Computed values

| Compound | Space group | Case | Method | Remark | Result |
|---|---|---|---|---|---|
| α-cristobalite SiO2(101) with 4.9 single silanols per nm² | - | band of the Zr-O stretch of O bonded to Hf and Zr (mixed with the skeletal bend at Hf bonded to five O; skeletal bend at Zr bonded to three Cl and two O; one mode per cell) at the reacting site after the step Hf-O-H* + ZrCl4 → Hf-O-ZrCl3* + HCl (earlier: HfCl4 binds at O-H and loses Cl as HCl, then H2O replaces the grafted group's Cl with OH, releasing HCl (three times)), 1.6 nm² cell | rev-vdW-DF2 | the product may have lower forms | d_avg of the bonds involved in the stretching mode 1.957 Å |
| amorphous SiO2 with one OH group to six Si (modelled as Si36O75H6) | - | one HCl molecule, at one cell's lowest site, centred 2.8 Å from the nearest atom of the undisturbed glass, closest contact H to O 1.86 Å, at rest | r2SCAN+rVV10 | the glass is a bond-switching model | QTAIM charge of the molecule 0.00 e; molecular bond length d 1.302 Å; maximum host-atom displacement 1.06 Å; deformation energy of the glass 0.09 eV |
| 4H-silicon carbide | P6₃mc | substitutional Co on the Si site, 4H structure, Si h-site, defect charge -1, spin state S = 2, approximate point group Cs | HSE06 | the ground state is unsure | sum of C atomic spin populations 0.93 electrons; sum of Co atomic spin populations 2.84 electrons; sum of Si atomic spin populations 0.23 electrons |
| EtCOOH adsorbed on Si(100)-(2×1), with one H on each dimer atom | - | coverage 0.85 per nm², reacted: 1 of its O on 1 Si, 1 of its C on 1 Si, inserted into a surface bond, and in the surface 1 Si-Si bond opened | rev-vdW-DF2//r2SCAN+rVV10 | not checked against measurements; other products may be lower | adsorption energy with surface reaction, referenced to the gas-phase molecule (exothermic negative) -0.58 eV |
| wurtzite indium nitride | - | W interstitial defect | r2SCAN with HSE06 band edges + a hydrogenic model with r2SCAN's band mass | an unsure finite-size correction; a lower state may be missing; spin-orbit coupling matters here, and is left out; less sure for a partly filled d or f shell; this method missed its lab check | (4+/3+) thermodynamic transition level above the valence band edge 0.59 eV; (4+/3+) thermodynamic transition level below the conduction band edge 0.09 eV; (3+/2+) thermodynamic transition level above the valence band edge 0.63 eV; (3+/2+) thermodynamic transition level below the conduction band edge 0.05 eV; (2+/1+) thermodynamic transition level above the valence band edge 0.66 eV; (2+/1+) thermodynamic transition level below the conduction band edge 0.02 eV |
| intermediate in the gas-phase exchange of ligands between NbBr₅ and AlI₃ to give NbBr₄I and AlBrI₂ | - | S = 0, new bonds formed and old bonds not yet broken | ωB97X-D3(BJ) | - | Al-Br bond distance (bond that forms during the reaction) 2.38 Å; Mayer bond order for the aluminum–bromine bond established in the course of the reaction 0.73 |
| amorphous-phase InGaZnO₄ | - | O atom (bonded to 3 In and 1 Zn; 3.36 Å from the defect) at an O vacancy (charge +2; the missing O was bonded to 2 In and 2 Zn; nearest metals Zn at 2.2 Å, In at 2.4 Å, In at 2.4 Å, Ga at 3.0 Å and Zn at 3.5 Å) | HSE06 on r2SCAN geometries | such values missed their lab check; a learned potential made the glass; includes a lasting rearrangement of the glass | C_Q(¹⁷O) 2.04 MHz |
| MoSSe/WSe₂ heterobilayer with AbA CaC stacking (MoSSe on top, S-Mo-Se from bottom to top) | - | stacking notation starts at the bottom, capitals mark anions, common in-plane lattice imposed on the layers | rev-vdW-DF2 | not checked against measurements; sensitive to the choice of valence shells | energy relative to AbA BcB stacking 8.89 meV per unit cell; interlayer gap Δz between the interfacial atomic planes 3.098 Å |
| Al(111) slab, initially bare, with I surface coverage of 1.2 atoms per square nanometre | - | removal of one surface atom as Al(g), 0.83 nm^2 surface supercell | rev-vdW-DF2//r2SCAN+rVV10 | not checked against measurements; an upper bound | removal energy at the easiest site found, with any ligands taken from the surface 3.63 eV |
| ordered Hf₀.₅Zr₀.₅O₂ | Cmmm | Ti interstitial defect | HSE06 | a lower state may be missing; less sure for a partly filled d or f shell; a charge may not be stable; the host's gap may be too narrow; this method missed its lab check | (1+/0) thermodynamic transition level above the valence band edge 4.94 eV; (1+/0) thermodynamic transition level below the conduction band edge 0.37 eV; (0/1-) thermodynamic transition level above the valence band edge 5.01 eV; (0/1-) thermodynamic transition level below the conduction band edge 0.31 eV |
| hydrogenated amorphous SiCN with 39 atomic percent hydrogen (simulated as Si₃₆N₂₂C₂₈H₅₄) | - | reaction Si-H + H2 → Si-H + H2 of one molecule with one Si-H bond, local environment of one typical 1.48 Å bond: 1 H, 1 N and 2 C around the attacked Si, 1 Si on the leaving H | r2SCAN on r2SCAN+rVV10 geometries | not checked against measurements; the glass is a bond-switching model | pre-reaction complex (PRC) formation energy from the free gas molecule and the empty glass host -0.05 eV |
| bare ruthenium(0001) | - | reaction Hf(NMe2)4 → Hf(NMe2)3* + NMe2* (Hf(NMe2)4 = tetrakis(dimethylamido)hafnium) at a full inhibitor layer of ethanethiol (bound by EtSH → C2H5S* + ½ H2; 6.3 per nm²), less one molecule per cell,, 1.57 nm² periodic slab, gas held at 10 Pa | transition-state theory on optB88-vdW//r2SCAN+rVV10 | not checked against measurements; a structure isn't fully relaxed; from a constrained structure, not a true saddle; the final products' energy is unknown; the inhibitors move aside, over an unknown barrier; with estimated vibrations | log10 of the net rate per site in s⁻¹ at 150 °C, ignoring competing reactions -37.1; log10 of the net rate per site in s⁻¹ at 250 °C, ignoring competing reactions -31.3; log10 of the net rate per site in s⁻¹ at 350 °C, ignoring competing reactions -27.3 |
| single Ir adatom on suspended single-layer 1H-MoS₂ containing one S vacancy in its upper face, at 4% biaxial tension | - | - | HSE06+rVV10 on r2SCAN+rVV10 geometries | not checked against measurements; leaving the opening costs more | E_a for penetration of the sheet from above, from the landing site 1.66 eV; permeation barrier through the sheet from the lower side, relative to the adsorption site where the atom lands 1.66 eV |
| Si₀.₅Ge₀.₅(100)-(2×1) slab with every dimer atom bonded to a single H | - | etch step (*Ge)2(*SiH)GeH + HCl(g) → (*Ge)2(*SiH)GeCl + H2(g) (HCl replacing H), 1.22 nm^2 surface supercell | r2SCAN+rVV10 | one random arrangement of the alloy | bond distance of the new Ge–Cl bond in the final state 2.19 Å |
| ZnPd₅P | P4/mmm | DFT-r2SCAN optimised crystal structure | r2SCAN + Boltzmann transport with a constant mean free path | this method missed its lab check | ordinary R_H at 295 K (H ∥ a, low-field limit, negative if electron-like) 3.73 ×10⁻¹⁰ m³/C; low-field ordinary Hall coefficient R_H at 295 K for B ∥ c -0.281 ×10⁻¹⁰ m³/C; directional mean of the ordinary Hall coefficient for ω_cτ ≪ 1 at 295 K (R_H < 0 for electrons) 2.39 ×10⁻¹⁰ m³/C |
| gaseous MoOBr2⁺ | - | doublet, cation of: dibromooxomolybdenum | ωB97X-D3(BJ) | - | Hirshfeld charge of the molybdenum atom 0.95 e; Hirshfeld charge of the oxygen atom -0.16 e; partial charge per Br atom (Hirshfeld) 0.11 e; spin population (Hirshfeld) of the molybdenum atom 0.91; spin population (Hirshfeld) of the oxygen atom -0.03; integrated spin density on each Br atom (Hirshfeld partitioning) 0.06 |